DFT results

Task: estimate the SevenNet-l3i5 (machine-learned potential) result for a neutral Co vacancy (next to 11 Co and 1 Pt) in Co8Pt in I4/mmm (27-atom cell, Pt-rich).
Answer: defect formation energy 1.50 eV

Q: What does r²SCAN give for Mn substituting for W in WAs2 in C2/m (1 in 12)?
A: The lattice constant a is 9.110 Å, the lattice constant b is 3.363 Å, the lattice constant c is 7.685 Å, the mean distance from the doped site to its 11 nearest neighbours is 2.829 Å and the change in volume per atom is 0.347 %.

Q: What does HSE give for the (010) surface of Cd2HgTe3 in Cc (20.7 Å film)?
A: The mean distance to the nearest neighbour is 2.811 Å, the distance between the film's outermost nuclei is 18.96 Å and the shortest distance between two atoms is 2.769 Å.

Q: What does MACE-MPA-0 (machine-learned potential) give for CaMgY$_2$ in P4/mmm?
A: The energy of formation is 0.01 eV/atom.

Task: estimate the r²SCAN result for AgZn$_2$Ga(110) in P4/mmm (9.6 Å film) (remark: doubtful).
Answer: work function 4.26 eV

Q: What does r²SCAN give for the (010) surface of YHf5N6 in C2/m (9.6 Å film)?
A: The mean distance to the nearest neighbour is 2.203 Å, the distance between the film's outermost nuclei is 7.995 Å and the shortest distance between two atoms is 2.097 Å.

Task: estimate the GGA-PBEsol result for Pd2Au2Ag3 in C2/m (remark: without LO-TO splitting).
Answer: top optical phonon 180 cm-1

Q: What does MS0 give for a 2D sheet of InCrS$_3$?
A: The electron affinity is 4.56 eV.

Q: What does r2SCAN+rVV10 give for MgNbCo2 in Fm-3m?
A: The energy of formation is -0.02 eV/atom.

Task: estimate the HSE06+D3(BJ) result for a Br atom occupying a Se lattice site (next to 3 Pt) in Pt$_3$NiSe$_8$ in R$\bar{3}$m (1 in 32).
Answer: density of states within about 0.4 eV of the Fermi level 0.180 states/eV per atom

Q: What does GGA-PBEsol give for NbAu$_2$(10$\bar{1}$0) in P6/mmm (16.0 Å film)?
A: The work function is 5.38 eV.

Q: What does rVV10 give for Ru$_2$AlSi(110) in P4/mmm (4.1 Å film)?
A: The work function is 4.92 eV.

Task: estimate the GGA-PBEsol result for neutral H in an interstitial position in Pu$_2$O$_2$S in P$\bar{3}$m1 (30-atom cell).
Answer: net spin moment of the cell 59 μB and largest spin moment on one atom 4.189 μB

Task: estimate the GAM result for In substituting for Zn in ZnTiSiO5 in Cc (1 in 4).
Answer: net spin moment of the cell 1 μB and largest spin moment on one atom 0.708 μB

Task: estimate the MACE-MPA-0 (machine-learned potential) result for a neutral Sb vacancy defect in double perovskite Ba$_2$LuSbO$_6$ (40-atom cell, from the pure elements).
Answer: defect formation energy 13.08 eV

Q: What does r²SCAN give for the (10-10) surface of MgCd2Se3 in P-3m1 (10.3 Å film)?
A: The calculated smallest direct gap is 0.780 eV.

Task: estimate the GGA-PBEsol result for a neutral N interstitial in Ca2IrPt3Si4 in P-4m2 (30-atom cell, from the pure elements).
Answer: defect formation energy 0.90 eV

Task: estimate the HSE result for TiNiAl$_2$ in Cmcm (remark: doubtful: it includes the strain energy of another functional's geometry).
Answer: energy of formation -0.56 eV/atom

Q: What does HSE give for a Br atom occupying a C lattice site in Sc$_4$C$_3$ in I$\bar{4}$3d (1 in 12) (remark: doubtful: the moment doesn't fit the electron count, so bands are partly filled on this k-mesh)?
A: The calculated widest gap near the Fermi level is 0.356 eV, the calculated gap between filled and empty levels is 0.000 eV, the net spin moment of the cell is 2.25 μB and the largest spin moment on one atom is 0.250 μB.

Task: estimate the HSE result for a Ti atom occupying a Te lattice site (site 4 of 5) in Ga$_7$Te$_{10}$ in R32 (1 in 20).
Answer: lattice constant a 14.23 Å, lattice constant c 17.82 Å, mean distance from the doped site to its 3 nearest neighbours 2.733 Å and change in volume per atom -5.914 %

Q: What does r²SCAN give for Ni substituting for Pd in NbPdSi in Pnma (1 in 8)?
A: The density of states within about 0.4 eV of the Fermi level is 0.535 states/eV per atom.

Task: estimate the r²SCAN result for a Sb atom occupying a Pb lattice site (site 3 of 3) in Pb$_3$Sn$_3$Se$_2$Te$_4$ in Cm (1 in 9) (remark: doubtful: the k-mesh, or the interpolation on it, may be too coarse).
Answer: lattice constant a 14.85 Å, lattice constant b 4.457 Å, lattice constant c 12.88 Å, mean distance from the doped site to its 6 nearest neighbours 3.175 Å and change in volume per atom -0.502 %

Task: estimate the MACE-MPA-0 (machine-learned potential) result for ordered GaTa$_{0.75}$Nb$_{0.25}$O$_4$ in C2.
Answer: energy of formation -2.55 eV/atom

Task: estimate the HSE result for Sr$_4$Au$_3$Bi in I4/mmm.
Answer: density of states within about 0.4 eV of the Fermi level 0.446 states/eV per atom